DFT results

DFT-r2SCAN gives an orthorhombic ThWN$_{3}$(0 0 1) slab [Pnma] a vacuum work function of 3.39 eV.

DFT-HSE06 predicts that Na3BO3 [Cmcm] has a calculated energy gap of 4.30 eV.

HSE06+D3 gives triclinic PtWCl$_{6}$ [P$\bar{1}$] a magnetization M of 0.00 Bohr magnetons per atom.

DFT-r2SCAN predicts that a cubic K$_{2}$SiH$_{6}$(1 1 1) slab [Fm$\bar{3}$m] has a surface energy γ of 0.17 J/m².

DFT-r2SCAN gives a monoclinic MgV$_{6}$O$_{15}$(1 0 0) slab [Cm] a surface energy γ of 0.42 J/m².

r²SCAN+rVV10 predicts that rhombohedral MgSc$_{2}$Te$_{4}$ [R$\bar{3}$m] has a volumetric mass density of 5.12 g/cm3 and a crystal binding energy relative to isolated atoms of 4.16 eV per atom.

DFT-r2SCAN predicts that hexagonal Sr$_{2}$CaH$_{6}$ [P$\bar{6}$2m] has a formation enthalpy of -0.65 eV per atom.

r²SCAN+rVV10 predicts that monoclinic Ir$_{2}$AsO$_{5}$ [C2/m] has a formation enthalpy of -0.91 eV per atom.